Simulation summary

| compound | space group | system | experimental value | theory | result |
|---|---|---|---|---|---|
| RuRhMoW | #47 | - | - | r2SCAN meta-GGA | theoretical density 13.76 g/cc; mean distance to the closest neighbouring atom 2.733 Å; lattice parameter a 3.827 Å; b lattice parameter 3.903 Å; c 3.909 Å; mean bond length between the Ru site and its 12 nearest neighbours 2.743 Å |
| Al₈HfY₃ | #156 | - | - | r2SCAN meta-GGA | theoretical density 4.717 g/cc; mean distance to the closest neighbouring atom 2.853 Å; lattice parameter a 5.430 Å; c 9.113 Å; mean bond length between the Y site and its 16 nearest neighbours 3.256 Å |
| Ga₃In₃Y₂As₈ | #156 | - | - | r2SCAN meta-GGA | theoretical density 5.016 g/cc; mean distance to the closest neighbouring atom 2.573 Å; lattice parameter a 4.225 Å; c 28.50 Å; mean bond length between the As site and its 4 nearest neighbours 2.620 Å |
| Fe3Ge | Pm-3m | +0.8% biaxial strain in the (001) plane | - | r2SCAN meta-GGA | theoretical density 8.051 g/cc; mean distance to the closest neighbouring atom 2.589 Å; minimum first-shell distance around Fe 2.589 Å; maximum distance from Fe to its first-shell neighbors 2.613 Å; lattice strain perpendicular to the (001) planes -1.041 % |
| ordered CaS₀.₇₅Se₀.₂₅ | #221 | - | - | r2SCAN meta-GGA | theoretical density 2.904 g/cc; mean distance to the closest neighbouring atom 2.884 Å; lattice parameter a 5.767 Å; mean bond length between the Ca site and its 6 nearest neighbours 2.884 Å |
| GaY₄N₅ | #12 | - | - | HSE06 hybrid DFT | theoretical density 6.046 g/cc; mean distance to the closest neighbouring atom 2.337 Å; lattice parameter a 11.14 Å; b lattice parameter 3.367 Å; c 8.244 Å; interaxial angle β in the conventional cell 118.4 degrees |
| Ru2NiGa | P4/mmm | - | - | DFT (PBEsol) | theoretical density 10.86 g/cc; mean distance to the closest neighbouring atom 2.541 Å; lattice parameter a 4.132 Å; c 2.960 Å; mean bond length between the Ru site and its 8 nearest neighbours 2.541 Å |
| BiAg₂AsO₆ | #5 | - | - | r2SCAN meta-GGA | theoretical density 7.200 g/cc; mean distance to the closest neighbouring atom 1.974 Å; lattice parameter a 5.380 Å; b lattice parameter 9.153 Å; c 6.173 Å; interaxial angle β in the conventional cell 115.3 degrees |
| HgCu₂SiS₂Se₂ | #42 | - | - | r2SCAN meta-GGA | theoretical density 5.756 g/cc; mean distance to the closest neighbouring atom 2.282 Å; lattice parameter a 7.919 Å; b lattice parameter 7.961 Å; c 10.57 Å; mean bond length between the Si site and its 4 nearest neighbours 2.225 Å |
| ZrMgO₃ | #161 | - | - | DFT (PBEsol) | theoretical density 4.750 g/cc; mean distance to the closest neighbouring atom 2.036 Å; lattice parameter a 5.283 Å; c 14.19 Å; mean bond length between the Mg site and its 6 nearest neighbours 2.123 Å |
| SnAg₂BeSe₄ | #121 | - | - | r2SCAN meta-GGA | theoretical density 5.593 g/cc; mean distance to the closest neighbouring atom 2.400 Å; lattice parameter a 5.552 Å; c 12.70 Å; mean first-shell distance at the Se site 2.267 Å |
| LuAc₃O₄Se₂ | #8 | - | - | r2SCAN meta-GGA | theoretical density 8.333 g/cc; mean distance to the closest neighbouring atom 2.511 Å; lattice parameter a 16.19 Å; b lattice parameter 4.132 Å; c 7.148 Å; interaxial angle β in the conventional cell 116.0 degrees |
| Al₂PtCu | #65 | - | - | r2SCAN meta-GGA | theoretical density 9.446 g/cc; mean distance to the closest neighbouring atom 2.622 Å; lattice parameter a 5.796 Å; b lattice parameter 5.797 Å; c 3.271 Å; mean bond length between the Cu site and its 12 nearest neighbours 2.714 Å |
| Cd₆S₄SeTe | #156 | - | - | r2SCAN meta-GGA | theoretical density 5.087 g/cc; mean distance to the closest neighbouring atom 2.576 Å; lattice parameter a 4.264 Å; c 20.93 Å; mean bond length between the Cd site and its 4 nearest neighbours 2.616 Å |
| SnNa₂GeTe₄ | #42 | - | - | r2SCAN meta-GGA | theoretical density 4.177 g/cc; mean distance to the closest neighbouring atom 2.764 Å; lattice parameter a 8.460 Å; b lattice parameter 10.51 Å; c 13.38 Å; mean bond length between the Na site and its 4 nearest neighbours 3.076 Å |
| AuNb₂Ta₂ | #12 | - | - | r2SCAN meta-GGA | theoretical density 13.83 g/cc; mean distance to the closest neighbouring atom 2.826 Å; lattice parameter a 10.12 Å; b lattice parameter 3.478 Å; c 7.122 Å; interaxial angle β in the conventional cell 134.5 degrees |
| Al₂In₂N₃P | #25 | - | - | r2SCAN meta-GGA | theoretical density 4.969 g/cc; mean distance to the closest neighbouring atom 2.060 Å; lattice parameter a 3.512 Å; b lattice parameter 6.903 Å; c 4.915 Å; mean bond length between the In site and its 3 nearest neighbours 2.185 Å |
| Ru₅PdTa₂Si₄ | #139 | - | - | r2SCAN meta-GGA | theoretical density 10.98 g/cc; mean distance to the closest neighbouring atom 2.517 Å; lattice parameter a 4.109 Å; c 19.45 Å; average distance d_avg from Ru to the 13 nearest atoms 2.734 Å; average distance d_avg from Pd to the 13 nearest atoms 2.730 Å |
| ordered GaP₀.₅As₀.₅ | #31 | - | - | r2SCAN meta-GGA | theoretical density 4.748 g/cc; mean distance to the closest neighbouring atom 2.381 Å; lattice parameter a 3.932 Å; b lattice parameter 7.867 Å; c 5.548 Å; mean bond length between the Ga site and its 4 nearest neighbours 2.407 Å |
| SrCaSTe | #160 | - | - | r2SCAN meta-GGA | theoretical density 3.992 g/cc; mean distance to the closest neighbouring atom 3.031 Å; lattice parameter a 4.375 Å; c 21.63 Å; mean bond length between the Ca site and its 6 nearest neighbours 3.055 Å |
| ordered HgSe₀.₅S₀.₅ | #12 | - | - | r2SCAN meta-GGA | theoretical density 8.513 g/cc; mean distance to the closest neighbouring atom 2.500 Å; lattice parameter a 14.07 Å; b lattice parameter 3.991 Å; c 7.539 Å; interaxial angle β in the conventional cell 109.2 degrees |
| NbBiPb₂O₆ | #123 | - | - | r2SCAN meta-GGA | theoretical density 8.879 g/cc; mean distance to the closest neighbouring atom 2.234 Å; lattice parameter a 4.239 Å; c 8.453 Å; mean bond length between the Bi site and its 6 nearest neighbours 2.183 Å |
| CaTc2O8 | P-3m1 | - | - | r²SCAN+D3(BJ) | theoretical density 3.545 g/cc; mean distance to the closest neighbouring atom 1.763 Å; lattice parameter a 6.278 Å; mean bond length between the Tc site and its 4 nearest neighbours 1.710 Å |
| Ga₃TlTe₄S₄ | #1 | - | - | HSE06 hybrid DFT | theoretical density 5.096 g/cc; mean distance to the closest neighbouring atom 2.542 Å; lattice parameter a 6.632 Å; b lattice parameter 7.434 Å; c 7.752 Å; average distance d_avg from Tl to the 2 nearest atoms 3.246 Å |
| IrPTe | #198 | - | - | r2SCAN meta-GGA | theoretical density 10.45 g/cc; mean distance to the closest neighbouring atom 2.451 Å; lattice parameter a 6.064 Å; mean bond length between the P site and its 4 nearest neighbours 2.444 Å |
| CuLaY | #63 | - | - | r2SCAN meta-GGA | theoretical density 5.798 g/cc; mean distance to the closest neighbouring atom 2.909 Å; lattice parameter a 3.946 Å; b lattice parameter 18.73 Å; c 4.517 Å; mean first-shell distance at the Y site 3.085 Å |
| Sc₄S₄TeSe | #44 | - | - | r2SCAN meta-GGA | theoretical density 2.675 g/cc; mean distance to the closest neighbouring atom 2.500 Å; lattice parameter a 7.347 Å; b lattice parameter 7.457 Å; c 11.66 Å; mean bond length between the Sc site and its 4 nearest neighbours 2.513 Å |
| cubic BaSi₂ | - | uniaxial strain ∥ [001]: +1% | unstrained BaSi2 (orthorhombic BaSi2 type, Pnma): density 3.68 g/cm³ | HSE06 hybrid DFT | theoretical density 4.224 g/cc; mean distance to the closest neighbouring atom 2.754 Å; minimum first-shell distance around Ba 3.372 Å; maximum distance from Ba to its first-shell neighbors 3.417 Å; average transverse strain -0.284 % |
| Au4Se4IBr3 | P1 | - | - | r2SCAN meta-GGA | theoretical density 6.811 g/cc; mean distance to the closest neighbouring atom 2.451 Å; lattice parameter a 6.139 Å; b lattice parameter 7.632 Å; c 8.083 Å; mean first-shell distance at the I site 2.623 Å |
| InMg₃Ni₂Rh₂ | #69 | - | - | r2SCAN meta-GGA | theoretical density 7.260 g/cc; mean distance to the closest neighbouring atom 2.655 Å; lattice parameter a 6.257 Å; b lattice parameter 8.579 Å; c 8.709 Å; average distance d_avg from Mg to the 8 nearest atoms 2.668 Å |
| ordered Hf₀.₅Zr₀.₅Cl₂ | #6 | - | - | HSE06+D3 | theoretical density 5.353 g/cc; mean distance to the closest neighbouring atom 2.560 Å; average distance d_avg from Zr to the 6 nearest atoms 2.585 Å; average distance d_avg from Hf to the 6 nearest atoms 2.558 Å |
| Cu₂LiN₂ | #139 | - | - | r2SCAN meta-GGA | theoretical density 5.730 g/cc; mean distance to the closest neighbouring atom 1.921 Å; lattice parameter a 3.417 Å; c 8.046 Å; mean bond length between the N site and its 5 nearest neighbours 2.003 Å |